Crystal  System  Functional  Remark  Fermi level position above the Al0.25Ga0.75N VBM where the stable charge state changes between 0 and -2 [eV]
N dangling bond plus added F (two Si back-bonds) near the Si3N4/Al0.25Ga0.75N polar-face interfaces  1.8 Å from the N-face Al0.25Ga0.75N (000-1) interface (interface 2) into the amorphous Si3N4  TASK  one site in one model; a lower structure may be missing; the passivant doesn't stay bonded at the defect; the defect moves or rebonds away from this site; a nearby site is lower; a lower state of another sort isn't counted; the same calculation in HSE06 missed its lab check  1.24